r²SCAN shifted to the HSE06 gap gives CePbBa₂O₆ (No. 148) a refractive index perpendicular to the c axis at 589 nm of 2.20 and a refractive index along the c axis at 589 nm of 2.17.

r²SCAN shifted to the HSE06 gap gives NaKS (No. 62) a refractive index n along [100] at λ = 589 nm of 1.91, a refractive index along the b axis at 589 nm of 1.91 and a refractive index along the c axis at 589 nm of 1.93.

r²SCAN+rVV10 shifted to the HSE06 gap gives BeBr₂·H₂O (No. 36) a refractive index n along [100] at λ = 589 nm of 1.77, a refractive index along the b axis at 589 nm of 1.67 and a refractive index along the c axis at 589 nm of 1.76.

r²SCAN+U+rVV10 shifted to the HSE06 gap predicts that Cr₂MgF₁₂ (No. 2) has a refractive index n for 589 nm light polarised almost normal to the a–b plane of 1.81, an index of refraction at 589 nm approximately perpendicular to the bc-plane of 1.84 and an index of refraction at 589 nm along a principal axis tilted 9° from b of 1.87.

r²SCAN+U shifted to the HSE06 gap predicts that Ta₂Fe₂O₇ (No. 12) has a refractive index n along [100] at λ = 589 nm of 1.99, a n(589 nm, E ⊥ ab) of 2.03 and a refractive index along the b axis at 589 nm of 2.04.

r²SCAN+rVV10 shifted to the HSE06 gap gives ordered Rb₁.₅K₀.₅TlI₃ (No. 12) a n(589 nm, E ⊥ ab) of 1.96, a refractive index along the b axis at 589 nm of 1.97 and a refractive index n along [100] at λ = 589 nm of 1.97.

r²SCAN shifted to the HSE06 gap gives KCu₃O₁₀As₂ (No. 12) a refractive index n for 589 nm light polarised almost normal to the a–b plane of 2.11, a refractive index along the b axis at 589 nm of 2.58 and a n(589 nm) at 9° from the a axis of 2.84.

r²SCAN+U shifted to the HSE06 gap gives PdFe₂Na₃O₆ (No. 12) a n(589 nm, E ⊥ ab) of 2.03, a refractive index n along [100] at λ = 589 nm of 2.37 and a refractive index along the b axis at 589 nm of 2.41.